First-principles data

* rhombohedral PbGe2Si2 (R3m): SevenNet-l3i5 (machine-learned potential) elastic constant C44 16.84 GPa, ν_H 0.332, v_L (polycrystal) 3.884 km s⁻¹, speed of sound (shear waves, polycrystal) 1.948 km s⁻¹, Θ_D (elastic) 219.1 K
* tetragonal YSc4 (I4/mmm): MACE-MPA-0 (machine-learned potential) elastic constant C44 39.81 GPa, ν_H 0.276, v_L (polycrystal) 4.915 km s⁻¹, speed of sound (shear waves, polycrystal) 2.736 km s⁻¹, Θ_D (elastic) 305.6 K
* trigonal CsNaAg2Se2 (P-3m1): DFT-PBEsol elastic constant C44 15.14 GPa, ν_H 0.297, v_L (polycrystal) 3.123 km s⁻¹, speed of sound (shear waves, polycrystal) 1.677 km s⁻¹, Θ_D (elastic) 188.4 K
* Ca2SCl2 (P-3m1): PET-OMAD-S+D3(BJ) (machine-learned potential) elastic constant C44 15.24 GPa, ν_H 0.258
* YZrZn2 (Fm-3m): hybrid DFT (HSE06) elastic constant C44 63.63 GPa, ν_H 0.270, v_L (polycrystal) 4.765 km s⁻¹, speed of sound (shear waves, polycrystal) 2.674 km s⁻¹, Θ_D (elastic) 323.3 K
* Mg2Ti2Au2AgZn (P-4m2): PET-MAD-S 1.6 (machine-learned potential) elastic constant C44 55.55 GPa, ν_H 0.354, v_L (polycrystal) 4.037 km s⁻¹, speed of sound (shear waves, polycrystal) 1.918 km s⁻¹, Θ_D (elastic) 250.3 K
* rhombohedral AlSc3O6 (R3): MACE-MPA-0 (machine-learned potential) elastic constant C44 90.77 GPa, ν_H 0.284, v_L (polycrystal) 8.768 km s⁻¹, speed of sound (shear waves, polycrystal) 4.817 km s⁻¹, Θ_D (elastic) 717.5 K
* trigonal InAl2PN2 (P3m1): DFT-PBEsol elastic constant C44 39.40 GPa, ν_H 0.323, empirically predicted hardness H_V 7.473 GPa, v_L (polycrystal) 6.707 km s⁻¹, speed of sound (shear waves, polycrystal) 3.433 km s⁻¹, Θ_D (elastic) 464.1 K
* rhombohedral NaCa2CsCl6 (R3): PET-MAD-S 1.6+D3(BJ) (machine-learned potential) elastic constant C44 12.77 GPa, ν_H 0.315, v_L (polycrystal) 3.973 km s⁻¹, speed of sound (shear waves, polycrystal) 2.065 km s⁻¹, Θ_D (elastic) 223.8 K
* cubic Mn5Al3 (Im-3m): DFT-PBEsol elastic constant C44 144.2 GPa, largest on-site spin moment 1.594 Bohr magnetons, ν_H 0.317
* tetragonal WTi2Al (P42/mmc): PET-OMAD-S (machine-learned potential) elastic constant C44 45.08 GPa, ν_H 0.314, v_L (polycrystal) 5.330 km s⁻¹, speed of sound (shear waves, polycrystal) 2.774 km s⁻¹, Θ_D (elastic) 369.9 K
* cubic RuAuZn2 (Fm-3m): hybrid DFT (HSE06) elastic constant C44 100.7 GPa, ν_H 0.311, v_L (polycrystal) 4.633 km s⁻¹, speed of sound (shear waves, polycrystal) 2.427 km s⁻¹, Θ_D (elastic) 333.3 K
* SrBa3S4 (R-3m): SevenNet-0 (machine-learned potential) elastic constant C44 28.58 GPa, ν_H 0.271, v_L (polycrystal) 4.209 km s⁻¹, speed of sound (shear waves, polycrystal) 2.360 km s⁻¹, Θ_D (elastic) 246.1 K
* tetragonal LaAuAgGe2 (I-4m2): MACE-MPA-0 (machine-learned potential) elastic constant C44 34.31 GPa, ν_H 0.321, v_L (polycrystal) 3.740 km s⁻¹, speed of sound (shear waves, polycrystal) 1.922 km s⁻¹, Θ_D (elastic) 231.2 K
* tetragonal Ni3InAl2 (P4/mmm): PET-OMat-S (machine-learned potential) elastic constant C44 80.07 GPa, ν_H 0.303, v_L (polycrystal) 5.537 km s⁻¹, speed of sound (shear waves, polycrystal) 2.942 km s⁻¹, Θ_D (elastic) 414.2 K
* tetragonal LaEr2Ga (P4/mmm): MACE-MPA-0 (machine-learned potential) elastic constant C44 37.95 GPa, ν_H 0.251, v_L (polycrystal) 3.247 km s⁻¹, speed of sound (shear waves, polycrystal) 1.873 km s⁻¹, Θ_D (elastic) 203.8 K